DD-PBE0 on HSE06 geometries predicts that a substitutional cadmium atom in silicon (Si) (charge 0, spin 1, about C3v symmetry, nucleus: Cd with 4 Si at 2.47 to 2.58 Å, part of the defect, 2.57 Å from the atom with the most spin) (remark: the ground state is unsure) has a site spin magnetisation (Voronoi-cell integration) of 0.220 electrons.

r2SCAN on HSE06 geometries gives As on Si's site next to N on C's site in 4H-SiC [P63mc] (4H polytype, charge +1, spin 1/2, on the hexagonal site of C and the quasi-cubic site of Si, about Cs symmetry, nucleus: C with 4 Si at 1.86 to 1.90 Å, 4.67 Å from the atom with the most spin, mean of 2 alike) a site spin magnetisation (Voronoi-cell integration) of 0.013 electrons.